Computed values

We ran PBE+D3(BJ) on NbMoS3Se [P3m1] and found that its lattice parameter along the a axis is 3.251 Å, its lattice constant c is 12.15 Å, its mass per unit volume is 5.438 g cm⁻³ and its ⟨d_NN⟩ is 2.453 Å.